r2SCAN + one-dimensional multiphonon theory with HSE06 coupling gives a vacancy of N in wurtzite GaN [P63mc] (net spin 0 μB at charge +3 and 1 μB at charge +2) (remark: one charge is never the lowest (negative U); one charge would lose its carrier to a band; from an extrapolated curve; other routes probably dominate; such values missed their lab check badly, and real capture can be far faster) a direct nonradiative multiphonon electron capture cross section at T = 300 K, initial charge state +3 of 6.2e-20 cm². HISS + one-dimensional multiphonon theory with HSE06 coupling predicts that C on Si's site next to interstitial H in diamond cubic Si [Fd-3m] (net spin 1 μB at charge 0 and 0 μB at charge -1) (remark: such values missed their lab check badly, and real capture can be far faster) has a direct nonradiative multiphonon electron capture cross section at T = 300 K, initial charge state 0 of 8.3e-15 cm². HSE06 + one-dimensional multiphonon theory gives the V<sub>O</sub>–H<sub>i</sub> complex in indium gallium zinc oxide (InGaZnO<sub>4</sub>) [#10] (with its cations ordered, on the O site with 3 In + 1 Zn neighbours at a mean 2.12 Å, net spin 1 μB at charge +2 and 0 μB at charge +1, in a metastable form at charge +1) (remark: one charge is never the lowest (negative U); the pair isn't bound at some charges; one vibration describes it poorly; near or past the s-wave limit, so it only shows fast capture; such values missed their lab check badly, and real capture can be far faster) a direct nonradiative multiphonon electron capture cross section at T = 300 K, initial charge state +2 of 1.4e-11 cm², a direct nonradiative multiphonon electron capture cross section at T = 150 K, initial charge state +2 of 3.2e-11 cm², a direct nonradiative multiphonon electron capture cross section at T = 450 K, initial charge state +2 of 8.6e-12 cm², a C<sub>n</sub> (300 K, direct multiphonon capture, defect charge q = +2 before capture) of 0.00034 cm³/s and a local Arrhenius activation energy of the electron-capture cross-section σ<sub>n</sub> at about 300 K, trap charge +2 before capture of -0.03 eV. HSE06 + one-dimensional multiphonon theory gives V<sub>O</sub> in sapphire (aluminum(III) oxide) (net spin 0 μB at charge +2 and 1 μB at charge +1) (remark: other routes probably dominate; such values missed their lab check badly, and real capture can be far faster) a direct nonradiative multiphonon electron capture cross section at T = 300 K, initial charge state +2 of 7.2e-24 cm², a direct nonradiative multiphonon electron capture cross section at T = 150 K, initial charge state +2 of 2.4e-24 cm², a direct nonradiative multiphonon electron capture cross section at T = 450 K, initial charge state +2 of 6.6e-23 cm², a C<sub>n</sub> (300 K, direct multiphonon capture, defect charge q = +2 before capture) of 1.4e-16 cm³/s and a local Arrhenius activation energy of the electron-capture cross-section σ<sub>n</sub> at about 300 K, trap charge +2 before capture of 0.10 eV.